DFT results

bare W(110) surface, reaction Hf(NMe2)4 → Hf(NMe2)3* + NMe2* (Hf(NMe2)4 = tetrakis(dimethylamido)hafnium) at a full inhibitor layer of ethanol (bound by EtOH → C2H5O* + ½ H2; 6.7 per nm²), lateral cell area: 1.48 nm²; r2SCAN+rVV10 (remark: the inhibitors move aside, over an unknown barrier); Bader charge of the reacting W atom at the transition state: 0.43 e; Bader charge of the reacting Hf atom at the transition state: 2.35 e; Bader charge of the reacting N atom at the transition state: -1.12 e